| compound | symmetry | case | functional | remark | result |
|---|---|---|---|---|---|
| Mo3NbW | R3m, rhombohedral | - | PBEsol | - | formation energy -0.08 eV/atom |
| NiCoLa2S6 | R-3, rhombohedral | - | r2SCAN | - | volume 18.7 Å³/atom |
| Ag2AuSc | I4/mmm, tetragonal | - | HSE06 | - | volume 18.1 Å³/atom |
| GaOCl | Pmmn, orthorhombic | - | HSE06+D3(BJ) | - | volume 15.7 Å³/atom |
| OsCsF6 | R-3, rhombohedral | +1.5% [1-100] uniaxial strain | HSE06 | - | theoretical E_gap 3.71 eV |
| AlZr2 | I4/mcm, tetragonal | uniaxial strain ∥ [100]: +4.5%, transverse dimensions constant | HSE06 | - | lowest zone-centre optic mode frequency (negative when imaginary) 82.79 cm-1 |
| AlCaLa2 | P4mm, tetragonal | - | PBEsol | - | K_0 29 GPa |
| AgCsPo | P4/nmm, tetragonal | - | r2SCAN | - | lattice constant a 5.205 Å; unit cell dimension c 8.549 Å; density 6.449 g cm⁻³; average nearest-neighbour interatomic distance 3.298 Å; average distance d_avg from Ag to the 4 nearest atoms 3.037 Å |
| SnTiS3Se | Pm, monoclinic | - | PBEsol+DMFT | - | largest screened d-shell local moment in the paramagnetic phase 0.042 μB; maximum equal-time d-shell moment 1.416 μB; quasiparticle mass renormalization 1.020 |
| AlYN2 | C2/m, monoclinic | - | PET-OMAD-S (machine-learned potential) | without LO-TO splitting | ω_max(Γ) 784 cm-1 |
| NiK2Sr2O2Se2 | I4/mmm, tetragonal | - | PBEsol | - | formation energy -1.39 eV/atom |
| GaB2 | P6/mmm, hexagonal | - | HSE06 | without LO-TO splitting | ω_max(Γ) 916 cm-1 |
| La2O | P63mc, hexagonal | - | MACE-MPA-0 (machine-learned potential) | - | volume 24.2 Å³/atom |
| cubic antiperovskite Sr3GeO | Pm-3m | on the lattice of Sr3SnO | SevenNet-l3i5 (machine-learned potential) | without LO-TO splitting | ω_max(Γ) 239 cm-1 |
| NiHfGe | P63mc, hexagonal | - | PBEsol | - | volume 15.2 Å³/atom |
| In2B4As3Sb3 | P3m1, trigonal | - | PBEsol | - | volume 20.1 Å³/atom |